Calculated properties

Compound; Symmetry; Case; Theory; Conduction-band effective mass [m0]
LaAlSi2O7; #5; -; vdW-DF-cx; 0.50
ordered Sn0.5Ge0.25Si0.25O2; #35; -3.6% biaxial strain in the (010) plane; GGA-PBE; 0.27
barium disulfide; #15; -; AM05; 0.42
In2Al2BN5; R3m; -; vdW-DF-cx; 0.16
laffittite (AgHgAsS3); -; +1% biaxial strain in the (001) plane, other dimensions held; PBE+D3; 0.52
Al3B5N8; Pmm2; -; GLLB-SC; 0.53
ordered K0.5Li0.5TaO3; #146; -; GGA-PBE; 0.73
Sc2InGa3N6; #6; -1% biaxial strain in the (001) plane; GGA-PBEsol; 0.23
BaAlGaO3Br2; #190; -; AM05; 0.34
ordered AlP0.6As0.4; #160; -; GGA-PBE; 0.33
ice VIII (dihydrogen monoxide); -; +3.6% shear strain between [110] and [001]; PBE+D3(BJ); 0.45
Cd6TeS2Se3; #5; -; GGA-PBE; 0.06